Calculated properties

According to r²SCAN, an O atom (bonded to 1 In and 3 Zn; 2.52 Å from the defect) at an O vacancy (charge 0; the missing O was bonded to 1 In and 3 Zn; nearest metals Zn at 1.7 Å, Zn at 1.8 Å, Zn at 2.1 Å, In at 2.2 Å and Zn at 2.9 Å) in amorphous oxide of In and Zn in the atomic ratio 1:5 (remark: not checked against measurements; a learned potential made the glass; it may ionize in a larger cell; with the core hole its sign may differ) has an initial-state O 1s core-level binding energy shift relative to the O average in the defect-free film of 0.08 eV and a defect-induced initial-state shift in the O 1s binding energy of the same atom of 0.38 eV.
According to PBEsol on r2SCAN geometries, the I2 stacking fault on (0001) in cadmium monosulfide in No. 186 (in-plane biaxial strain of −2% (negative = compressive)) (remark: not checked against measurements) has a fault energy per unit area of 5.0 mJ/m².
At the PBEsol on r2SCAN+rVV10 geometries level, an unsupported 6-cation-layer Hf₀.₅Zr₀.₅O₂ (110) slab cleaved from the tetragonal P42/nmc phase (2 NH-for-O substitution(s) per 26 Å² surface cell on each side, layer-by-layer Hf/Zr ordering, indices of the 3.6 × 3.6 × 5.2 Å bulk cell) (remark: not checked against measurements; it may have no barrier to the lower form; only metastable) shows a γ_surf (mean of both faces, relative to the crystal and free NH3 and H2O at 0 K) of 2.81 J/m^2, an energy with respect to the bulk monoclinic (P21/c) phase and isolated NH₃ and H₂O molecules at 0 K of 874.6 meV per cation and a substitution energy relative to the clean slab, per O replaced by NH, with NH₃ as reactant and H₂O as by-product (negative if exothermic) of 0.779 eV.
According to RPBE//r2SCAN+rVV10, the reaction O-H* + MoO2Cl2 → O-MoO2Cl* + HCl (first ligand exchange) on hydroxylated monoclinic HfO2(-111), with 2.3 terminal OH and 2.3 bridging OH per nm² (1.31 nm² cell) (remark: not checked against measurements) has a binding energy before reaction (negative if bound) of -0.28 eV, an energy of reaction between isolated reactants and isolated products of -0.12 eV, an overall reaction energy at the best site found, separated reactants to separated products of -0.49 eV, an E(adsorbed products) − E(separated reactants), before desorption of -0.05 eV and a desorption energy of the gas-phase product of -0.07 eV.
At the r2SCAN+rVV10 level, the reaction SiH2Cl2(g) → SiH2Cl* + Cl* (dissociative adsorption) at the two atoms of the upper terrace's last dimer (bare Si and bare Si) on otherwise hydrogen-terminated Si(001) 2x1 surface with rebonded SB-type steps (4.73 nm² simulation cell) shows a change in activation energy on including ZPE, with the adsorbed state as the initial state of -0.01 eV, a ZPE contribution to the saddle-point energy relative to the separated reactants of 0.00 eV, a ΔE_ZPE of adsorption, prior to reaction of 0.01 eV and a zero-point correction to ΔE_rxn, from the separated reactants to the product of 0.02 eV.
At the scalar-relativistic r2SCAN level, an isolated pair of neutral Ar and Pb atoms (lowest electronic state found, the interaction energy over the bare nuclei's repulsion) (remark: not checked against measurements; lacks spin-orbit coupling, which matters here) shows a V(r)/[Z₁Z₂e²/(4πε₀r)] at a separation of 1 Å of 0.00858, a V(r)/[Z₁Z₂e²/(4πε₀r)] at a separation of 1.1 Å of 0.00639, a V(r)/[Z₁Z₂e²/(4πε₀r)] at a separation of 1.2 Å of 0.00478, a V(r)/[Z₁Z₂e²/(4πε₀r)] at a separation of 1.3 Å of 0.00358, a V(r)/[Z₁Z₂e²/(4πε₀r)] at a separation of 1.4 Å of 0.00267 and a V(r)/[Z₁Z₂e²/(4πε₀r)] at a separation of 1.5 Å of 0.00199.
At the ωB97M-V/SMD//B3LYP-D4 level, Y–O bond cleavage in YF₂(H₂O)-OY(OH)₂(H₂O) (a cluster model of Y₂O₃) by F⁻ in aqueous solution (3 additional explicit waters, etchant concentration 1 mol L⁻¹, via initial coordination of the entering ligand to the metal, not the lowest route located) (remark: this method missed its lab check; the metal has fewer neighbors than in many solids, so may react far more easily than its film; the metal may hold too few waters; ωB97M-V's barriers on metals are below measured ones; forms with a further bridge, which can be much lower, were left out) shows a ΔG‡(25 °C, largest rise from reactants or any earlier minimum) of 49.3 kJ mol⁻¹.
According to CCSD(T)//ωB97X-D3(BJ), the gas-phase dissociative ionization e⁻ + CFClI → CFCl⁺ + I + 2 e⁻ (remark: not checked against measurements) has a thermodynamic energy threshold E_thr at 0 K of 11.31 eV.
According to PBEsol ΔSCF on r2SCAN+rVV10 geometries, an O atom (in CH2O; bonded to C, and to 2 Mo of the surface) of the adsorbed product of the step OMe* → H2C=O* + H* (earlier: OMe is adsorbed alone) on bare Mo(110) slab (surface concentration Γ = 0.89 nm⁻²) (remark: not checked against measurements; the product may have lower forms) has a core-level O 1s binding-energy shift (relative to O bonded to H and C in gaseous MeOH, after adding the adsorbate-free surface's work function) of -2.99 eV.
At the rev-vdW-DF2 level, CH₃CH₂CH₃ adsorbed on the (131) surface of C54-phase TiSi₂ with mixed Si/Ti termination (lattice parameters a < b < c) (remark: this method missed its lab check on binding energies) shows a harmonic Gibbs free energy of adsorption at 10 Pa and 200 °C of 0.46 eV, a harmonic Gibbs free energy of adsorption at 10 Pa and 300 °C of 0.69 eV and a harmonic Gibbs free energy of adsorption at 10 Pa and 400 °C of 0.91 eV.
At the r²SCAN level, interstitial O at the coincidence interface of NiAl(110) with Ru(0001) (one solute atom per 0.93 nm², matched at 8:15 surface cells, rotated by 30°, Ru strained by -0.2% and -2.2%) (remark: not checked against measurements; an idealized interface, with no sites tried inside the Ru) shows a ground-state-site segregation energy from an interstitial site in bulk NiAl (negative if energetically favourable) of -0.72 eV.
According to ωB97M-V/SMD//B3LYP-D4 with no outer waters, [PdCl₃(H₂O)]⁻ dissolved in water (S = 0 state in square-planar geometry) has a lowest Pd–Cl WBI of 0.43, a greatest Wiberg index W(Pd–Cl) of 0.54 and a WBI(Pd–OH₂) of 0.22.